At the PBEsol level, B2 CoFe [Pm-3m] (-3.6% biaxial strain in the (001) plane, other dimensions held) shows a lowest optical phonon at the zone centre (negative if imaginary) of 277.6 cm⁻¹.
According to PET-MAD-S 1.6 (machine-learned potential), Ga3Al4PAs6 [Cm] has a lowest optical phonon at the zone centre (negative if imaginary) of 69.61 cm⁻¹.
According to PET-OMAD-S (machine-learned potential), AgCuGa [R3m] has a lowest optical phonon at the zone centre (negative if imaginary) of 79.74 cm⁻¹.
According to PET-MAD-S 1.6 (machine-learned potential), Sc3Ga2AlN6 [C2/m] has a lowest optical phonon at the zone centre (negative if imaginary) of 24.94 cm⁻¹.
At the SevenNet-l3i5 (machine-learned potential) level, Sc2YAlO6 [R3] shows a lowest optical phonon at the zone centre (negative if imaginary) of 170.8 cm⁻¹.
According to PBE, CdPbS2 [P-4m2] (on the lattice of CdHgS2) has a lowest optical phonon at the zone centre (negative if imaginary) of -40.48 cm⁻¹.
At the LDA level, SnSi2Ge3 [P3m1] (-0.5% uniaxial strain along [0001]) shows a lowest optical phonon at the zone centre (negative if imaginary) of 48.69 cm⁻¹.
At the SevenNet-l3i5 (machine-learned potential) level, La2PbHfO6 [R-3] shows a lowest optical phonon at the zone centre (negative if imaginary) of 68.07 cm⁻¹.
According to r2SCAN, YScInN3 [I4mm] (+2% biaxial strain in the (100) plane, other dimensions held) has a lowest optical phonon at the zone centre (negative if imaginary) of 80.03 cm⁻¹.
At the PBE level, Ge3P4 [P63/m] shows a lowest optical phonon at the zone centre (negative if imaginary) of -176.6 cm⁻¹.
According to r2SCAN+D4, ordered AlP0.75As0.25 [Amm2] has a lowest optical phonon at the zone centre (negative if imaginary) of 91.80 cm⁻¹, a mean electronic relative permittivity of 7.521 and a long-wavelength refractive index (mean over directions) of 2.742.
According to PBE, ordered Mg0.6Zn0.4O [R-3m] has a lowest optical phonon at the zone centre (negative if imaginary) of 91.71 cm⁻¹.